Within r2SCAN+rVV10 with HSE06 band edges, Cc Cu2SnS3(010) on Pm-3m KHgF3(110) is found to have a valence-band offset (Cu2SnS3 minus KHgF3) of 1.07 eV and a conduction-band offset (Cu2SnS3 minus KHgF3) of -0.50 eV. Within r2SCAN+rVV10 with HSE06 band edges, a Cu2GeS3(010) [Cc]/InSb(110) [F-43m] heterostructure is found to have a valence-band offset (Cu2GeS3 minus InSb) of -0.48 eV and a conduction-band offset (Cu2GeS3 minus InSb) of 0.66 eV. a MgF2(110) [P42/mnm]/CdS(10-10) [P63mc] heterostructure was studied in r2SCAN+rVV10 with HSE06 band edges, where its valence-band offset (MgF2 minus CdS) equals -4.11 eV and its conduction-band offset (MgF2 minus CdS) equals 3.33 eV. Within r2SCAN+rVV10 with HSE06 band edges, Pna21 ZnGeN2(010) on Cm AlGa3N4(010) [wurtzite (11-20)] is found to have a valence-band offset (ZnGeN2 minus AlGa3N4) of 0.01 eV and a conduction-band offset (ZnGeN2 minus AlGa3N4) of -0.46 eV.